Compound; Symmetry; Method; Remark; ΔE_f [eV/atom]
stannite Ag2CoSnS4; -; DFT (r2SCAN); -; -0.37
Hf2Sn2S5Se3; P3m1, #156; TM; doubtful: it includes the strain energy of another functional's geometry; -1.03
Ga4Al3N2As5; Imm2, #44; LAK; doubtful: it includes the strain energy of another functional's geometry; -0.36
AuBF5; P4/n, #85; r2SCAN+D3(BJ)-ATM+SOC; doubtful: it includes the strain energy of another functional's geometry; -2.12
LuS2; P2_1/c, #14; hybrid DFT (HSE06); doubtful: it includes the strain energy of another functional's geometry; -1.77
GdAu2Si2; P4/nmm; DFT (r2SCAN); -; -0.55
Ge2Zn2SeTe3; P3m1, #156; DFT (LDA); doubtful: it includes the strain energy of another functional's geometry; 0.03
MnWCr10; P-1, #2; hybrid DFT (HSE06); -; 1.06
TiInBr6; R-3, #148; DFT (r2SCAN); -; -1.26
Li2CdSiTe4; I-42m, #121; hybrid DFT (HSE06); -; -0.63
La2S2Se; R-3m; rVV10; doubtful: it includes the strain energy of another functional's geometry; -2.11
Ir4PdNi; Amm2; DFT (r2SCAN); -; 0.12